DFT results

Task: estimate the r2SCAN+rVV10 result for a surface Ti atom (bonded to 5 N, and to C of the adsorbate; 0.1 Å below the adsorbate-free surface's top heavy atom) beside intact adsorbed (benzene)(1,3-cyclohexadiene)ruthenium on clean TiN(100) slab (coverage 0.86 × 10¹⁴ cm⁻²) (remark: partly dissociated, with a bond stretched by over 18%).
Answer: Ti-N bond length (min) 2.05 Å, longest Ti–N bond length 2.14 Å and Ti–C(ads) bond length 2.56 Å